Calculated properties

(10-10)-oriented Co2NiGa3 surface (space group P-3m1) / r2SCAN / γ_surf 1.75 J/m²
(21-31)-oriented Hf3O surface (space group R-3c) / PBEsol / γ_surf 2.21 J/m²
SrPt3Se4 (space group Pm-3n), (211) surface / r²SCAN+rVV10 / γ_surf 0.85 J/m²
WRe2C2 (space group P63/mmc), (20-23) surface / r2SCAN / γ_surf 3.82 J/m²
(001)-oriented Sc3Hf4N8 surface (space group C2/m) / r2SCAN / γ_surf 1.36 J/m²
(201)-oriented Cu5Ga3 surface (space group Pmm2) / PBEsol / γ_surf 1.13 J/m²
(01-15)-oriented CoRhS3 surface (space group R-3), treated as non-magnetic / r2SCAN / γ_surf 1.07 J/m²
(12-32)-oriented Na3VO4·3H2O surface (space group R3) / r2SCAN / γ_surf 0.51 J/m²